DFT results

Zn5MnZrHf5 (Imm2, orthorhombic) | r2SCAN+rVV10 (remark: doubtful: it includes the strain energy of another functional's geometry) | enthalpy of mixing ΔH_mix from the Immm end members Zr6MnZn5 and Hf6MnZn5 2.863 meV atom⁻¹